1. alpha-Al2O3 (R-3c, rhombohedral), substitutional Pt on the Al site, charge 0, spin 1/2, about C1 symmetry, nucleus: O with 3 Al at 1.80 to 1.92 Å and 1 Pt at 2.14 Å, 2.14 Å from the atom with the most spin: r2SCAN on HSE06 geometries (remark: in a test radical the isotropic part was over 25% off the all-electron value) isotropic ¹⁷O HFCC -107 MHz, A_dip(¹⁷O) (A∥ = A_iso + 2A_dip) -25.1 MHz
2. (101) surface of α-cristobalite SiO2 with a single-silanol density of 4.9 nm⁻², C atom (in a molecule with no bond to the surface; bonded to 3 H and C; one of 2 alike) of intact adsorbed acetylacetone (enol), surface concentration Γ = 0.61 nm⁻²: HSE06 ΔSCF on r2SCAN+rVV10 geometries (remark: not checked against measurements) C 1s core-level shift relative to C bonded to 3 H and C in gas-phase Hacac, averaged over 2 such atoms -0.18 eV
3. HF-induced Si–Si bond scission in the silicon model cluster SiF3–SiH2OH in the aqueous phase, with 3 extra explicit water molecules and 1 M etchant, via an associative route: r2SCAN-D4/SMD//B3LYP-D4 (remark: this method missed its lab check) free energy of activation ΔG_act (25 °C, max. rise from reactants or any prior minimum, even off-path) 96.0 kJ mol⁻¹, log10 of the Eyring rate constant per bond (s⁻¹) at 25 °C and 1 M etchant -4.0
4. H2 adsorbed on the (211) surface of iridium precovered with 2.2 hfac per nm², 1.82 nm² cell, hfac: hexafluoroacetylacetonate: r2SCAN+rVV10//rev-vdW-DF2 (remark: the same calculation in rev-vdW-DF2 missed its lab check on clean surfaces; it may split as it lands) adsorption energy E_ads (negative = bound) -0.42 eV
5. surface reaction (CH3)2NNH2_ads → N(CH3)2_ads + NH2_ads on Mo(110) with a Br precoverage of 5.3 × 10¹⁴ atoms/cm², 1.12 nm² of surface per periodic cell: r2SCAN+rVV10//rev-vdW-DF2 (remark: the same calculation in rev-vdW-DF2 missed its lab check on clean surfaces' barriers; the layer rearranges into a higher form than its reference, and a lower one may exist; any barrier to entering the layer is left out) transition-state level on the energy profile, with the gas-phase reactant as zero -0.73 eV
6. zinc-blende GaAs, interstitial Co, charge +1, spin 1, about Td symmetry, nucleus: As with 4 Ga at 2.41 to 2.46 Å, 4.98 Å from the atom with the most spin, mean of 4 alike: PBEsol on HSE06 geometries (remark: the isotropic part lacks core polarization; in a test radical the isotropic part was over 25% off the all-electron value) isotropic part of the ⁷⁵As hyperfine interaction -2.83 MHz, ⁷⁵As anisotropic hyperfine constant b (A∥ = a + 2b) -0.01 MHz
7. bare anatase TiO2(101), surface Ti atom (bonded to 5 O, and to Cl of the adsorbate; 0.8 Å below the adsorbate-free surface's top heavy atom) beside intact adsorbed SiMe3Cl, coverage 0.86 per nm²: PBEsol ΔSCF on r2SCAN+rVV10 geometries (remark: its lab check passed, but had no case like this; its calibration, in a metal, may not carry over; at best metastable, as a reacted form is lower; less sure for a transition metal in a compound) Ti 2p3/2 binding energy (referenced to the vacuum level of the adsorbate-free surface, calibrated to one measured line) 462.92 eV
8. amorphous Ga2O3, Ga atom (bonded to 4 O; 3.63 Å from the defect) at interstitial H (charge +1; as a hydroxyl; nearest metals Ga at 2.3 Å, Ga at 2.4 Å, Ga at 2.4 Å, Ga at 2.5 Å and Ga at 2.9 Å): DFT (r2SCAN) (remark: not checked against measurements; a learned potential made the glass; without the cell's charged background, about 0.2 eV higher per unit of positive charge; with the core hole its sign may differ) initial-state ΔBE(Ga 1s) vs. the Ga mean in the defect-free film 0.02 eV, defect-induced initial-state shift in the Ga 1s binding energy of the same atom 0.14 eV